Computed values

Within LC-ωPBE-D3(BJ)/SMD//B3LYP-D4, the aqueous cleavage of the Si-B bond of Si(OH)3-BH3⁻ (a cluster model of boron-doped silicon) by OH⁻ (3 further explicit waters, etchant at 1 mol/L, a second alternative to the lowest path found, direct path with no adduct) (remark: this method missed its lab check; continuum solvation is poor at so high a charge) is found to have an effective activation Gibbs energy at 25 °C (maximum rise above the lowest preceding minimum, reactants included) of 160.6 kJ/mol.
the hydrolysis of the Si-Si bond in SiH(SiH3)F-SiH3 (a cluster model of silicon) in aqueous solution (extra explicit H2O: 3, medium: pure water, mechanism: associative) was studied in PBE0-D3(BJ)/SMD//B3LYP-D4 (remark: this method missed its lab check), where its effective activation Gibbs energy at 25 °C (maximum rise above the lowest preceding minimum, reactants included) equals 89.6 kJ/mol and its log10 of the Eyring rate constant per bond (s⁻¹) in pure water at 25 °C equals -2.9.
Within PBE0-D3(BJ)/SMD//B3LYP-D4, aqueous-phase scission of the silicon–oxygen bond in Si(OSiH3)(OH)F-OSiH3 (a molecular model for SiO2) by HF (explicit solvation by 3 further H2O, 1 mol dm⁻³ etchant, by an associative mechanism) (remark: this method missed its lab check) is found to have an effective activation Gibbs energy at 25 °C (maximum rise above the lowest preceding minimum, reactants included) of 48.7 kJ/mol and a log10(k_Eyring/s⁻¹) per bond at 25 °C with 1 mol/L etchant of 4.3.
the aqueous cleavage of the Ge-Si bond of GeH2-Si on an edge of a ten-atom cage cut from silicon and capped with H, as on a (100) face, with Si elsewhere (a cluster model of SiGe) by HF (with 3 extra water molecules treated explicitly, 1 mol L⁻¹ etchant, direct pathway involving no adduct) was studied in PBE0-D3(BJ)/SMD//B3LYP-D4 (remark: this method missed its lab check; ωB97M-V's barriers for Ge and SiGe are far above those from measured etch rates), where its effective activation Gibbs energy at 25 °C (maximum rise above the lowest preceding minimum, reactants included) equals 176.5 kJ/mol and its log10(k_Eyring/s⁻¹) per bond at 25 °C with 1 mol/L etchant equals -18.1.
the aqueous cleavage of the P-O bond of PH(O)(OCH2CH3)-OCH2CH3 by OH⁻ (3 further explicit waters, etchant at 1 mol/L, associative path) was studied in r2SCAN-D4/SMD//B3LYP-D4 (remark: this method missed its lab check), where its effective activation Gibbs energy at 25 °C (maximum rise above the lowest preceding minimum, reactants included) equals 64.5 kJ/mol and its log10(k_Eyring/s⁻¹) per bond at 25 °C with 1 mol/L etchant equals 1.5.
Within DLPNO-CCSD(T)/CBS//B3LYP-D4 plus ωB97M-V/SMD solvation, HF2⁻-induced Si–C bond scission in SiF3–CH3 (low-k OSG cluster model) in aqueous solution (no further explicit waters, etchant at 1 mol/L, associative path) (remark: this method missed its lab check; with so few waters the separated reactants lie too high, so the etchant seems too reactive) is found to have an effective activation Gibbs energy at 25 °C (maximum rise above the lowest preceding minimum, reactants included) of 124.2 kJ/mol and a log10(k_Eyring/s⁻¹) per bond at 25 °C with 1 mol/L etchant of -9.0.
Within r2SCAN-D4/SMD//B3LYP-D4, hydrolytic Si–N scission mediated by aqueous H3PO4 in a Si(OH)3-N(SiH3)2 cluster representing silicon nitride (explicit solvation by 3 further H2O, 1 mol dm⁻³ etchant, by an associative mechanism) (remark: this method missed its lab check; ωB97M-V's Si-N barriers are far below those from measured etch rates) is found to have an effective activation Gibbs energy at 25 °C (maximum rise above the lowest preceding minimum, reactants included) of 73.1 kJ/mol and a log10(k_Eyring/s⁻¹) per bond at 25 °C with 1 mol/L etchant of 0.0.
the wet chemical oxidation of the Si-Si bond in silicon (cluster model SiH(SiH3)F-SiH3) by aqueous HO2⁻ (3 addl. explicit H2O, 1 M etchant, alt. path (not lowest found), stepwise oxidation) was studied in ωB97M-V/C-PCM//B3LYP-D4 (remark: this method missed its lab check; rough, as a constrained structure stands in for a saddle), where its effective activation Gibbs energy at 25 °C (maximum rise above the lowest preceding minimum, reactants included) equals 60.3 kJ/mol.
Within ωB97M-V/C-PCM//B3LYP-D4, the aqueous cleavage of the Si-N bond of Si(CH2SiH3)(OH)2-NHSiH3 (a cluster model of SiCN) by acid hydrolysis with H3O⁺ (3 further explicit waters, etchant at 1 mol/L, an alternative to the lowest path found, associative path) (remark: this method missed its lab check; ωB97M-V's Si-N barriers are far below those from measured etch rates) is found to have an effective activation Gibbs energy at 25 °C (maximum rise above the lowest preceding minimum, reactants included) of 45.3 kJ/mol.
Within ωB97M-V/SMD//B3LYP-D4, SiGe oxide etching by aqueous HF plus H3O⁺ (cluster SiF3-OGe(OH)3, Si-O bond broken) (3 extra explicit H2O, [preassociated etchant] = 1 M, associative mechanism) (remark: this method missed its lab check) is found to have an effective activation Gibbs energy at 25 °C (maximum rise above the lowest preceding minimum, reactants included) of 37.9 kJ/mol and a per-bond log10 TST rate (rate in s⁻¹) for 1 M preassociated etchant at T = 25 °C of 6.2.
Within r2SCAN-D4/SMD//B3LYP-D4, aqueous Ge–Ge bond scission in the Ge model cluster Ge(GeH3)(OH)2–GeH3 by HCl (microsolvated by 3 additional waters, 1 M etchant with its components preassociated, direct no-adduct channel other than the lowest identified) (remark: this method missed its lab check; ωB97M-V's barriers for Ge and SiGe are far above those from measured etch rates) is found to have an effective activation Gibbs energy at 25 °C (maximum rise above the lowest preceding minimum, reactants included) of 129.5 kJ/mol.
the aqueous cleavage of the Si-O bond of C8H24O4Si4 (SMILES C[Si]1(C)O[Si](C)(C)O[Si:1](C)(C)[O:2][Si](C)(C)O1, between its mapped atoms) by acid hydrolysis with H3O⁺ (3 additional explicit water molecules, 1 M etchant, direct pathway without an adduct, not the lowest path found) was studied in r2SCAN-D4/SMD//B3LYP-D4 (remark: this method missed its lab check; probably too high, as the hydronium must stay beside the bond), where its effective activation Gibbs energy at 25 °C (maximum rise above the lowest preceding minimum, reactants included) equals 104.2 kJ/mol.
the reaction in water in which H2O2, acting with HF, oxidizes the Si–Ge bond of SiH2(GeH3)-GeH3 (a molecular model of SiGe) (3 more explicit waters, c(etchant) = 1 mol/L, etchant preassembled, oxidation in one step) was studied in ωB97M-V/C-PCM//B3LYP-D4 (remark: this method missed its lab check; ωB97M-V's barriers for Ge and SiGe are far above those from measured etch rates), where its effective activation Gibbs energy at 25 °C (maximum rise above the lowest preceding minimum, reactants included) equals 140.2 kJ/mol and its per-bond log10 TST rate (rate in s⁻¹) for 1 M preassociated etchant at T = 25 °C equals -11.8.
Within PBE0-D3(BJ)/SMD//B3LYP-D4, Si-O cleavage by aqueous acetic acid in a Si(OSiH3)2(OH)-OSiH3 cluster representing SiO2 (explicit solvation by 3 further H2O, 1 mol dm⁻³ etchant, by an associative mechanism) (remark: this method missed its lab check) is found to have an effective activation Gibbs energy at 25 °C (maximum rise above the lowest preceding minimum, reactants included) of 81.4 kJ/mol and a log10(k_Eyring/s⁻¹) per bond at 25 °C with 1 mol/L etchant of -1.5.
the aqueous cleavage of the Si-As bond of SiH2(OH)-AsH2 (a cluster model of arsenic-doped silicon) by OH⁻ (explicit solvation by 3 further H2O, 1 mol dm⁻³ etchant, by an associative mechanism) was studied in ωB97M-V/SMD//B3LYP-D4 (remark: this method missed its lab check), where its effective activation Gibbs energy at 25 °C (maximum rise above the lowest preceding minimum, reactants included) equals 52.3 kJ/mol, its log10(k_Eyring/s⁻¹) per bond at 25 °C with 1 mol/L etchant equals 3.6 and its log_10 of the second-order transition-state theory rate constant per bond in M⁻¹ s⁻¹ (25 °C, dilute limit) equals 5.7.
Within ωB97M-V/SMD//B3LYP-D4, the aqueous cleavage of the Si-Si bond of SiH2(OH)-SiH2PH2 (a cluster model of phosphorus-doped silicon) by HF2⁻ (3 additional explicit water molecules, 1 M etchant, associative pathway, not the lowest path found) (remark: this method missed its lab check) is found to have an effective activation Gibbs energy at 25 °C (maximum rise above the lowest preceding minimum, reactants included) of 67.0 kJ/mol.